First-principles data

r2SCAN+rVV10 run on monoclinic Y2ScZrSb4 (space group P2/m, No. 10) finished: permittivity at 633 nm (ε1) = 9.8, permittivity at 633 nm (ε2) = 14
r2SCAN run on orthorhombic La2MgAl2 (space group Cmmm, No. 65) finished: permittivity at 633 nm (ε1) = -2.4, permittivity at 633 nm (ε2) = 22
r2SCAN run on monoclinic Ni4Cu3Zn2 (space group C2/m, No. 12) finished: permittivity at 633 nm (ε1) = -6.3, permittivity at 633 nm (ε2) = 17
r2SCAN run on YZn4 (space group Cmcm) finished: permittivity at 633 nm (ε1) = -8.7, permittivity at 633 nm (ε2) = 7.9
r2SCAN run on orthorhombic Eu2In (space group Pnma, No. 62) finished: permittivity at 633 nm (ε1) = -1.7, permittivity at 633 nm (ε2) = 14
r2SCAN run on CrFeIr2 (space group P4/mmm) finished: permittivity at 633 nm (ε1) = -0.02, permittivity at 633 nm (ε2) = 48
r2SCAN run on orthorhombic BaAu10In (space group Pmmm, No. 47) finished: permittivity at 633 nm (ε1) = -7.4, permittivity at 633 nm (ε2) = 13
r2SCAN run on ScNi4Rh (space group F-43m) finished: permittivity at 633 nm (ε1) = -5.6, permittivity at 633 nm (ε2) = 23
r2SCAN+rVV10 run on orthorhombic NaBa2O (space group Cmme, No. 67) finished: permittivity at 633 nm (ε1) = -2.9, permittivity at 633 nm (ε2) = 2.1
r2SCAN run on beta-TiCu3 finished: permittivity at 633 nm (ε1) = 0.54, permittivity at 633 nm (ε2) = 21
r2SCAN run on monoclinic Sc3AuGe3 (space group C2/m, No. 12) finished: permittivity at 633 nm (ε1) = 5.9, permittivity at 633 nm (ε2) = 18
r2SCAN run on monoclinic Y2Nb2C3 (space group C2/m, No. 12) finished: permittivity at 633 nm (ε1) = 2.0, permittivity at 633 nm (ε2) = 15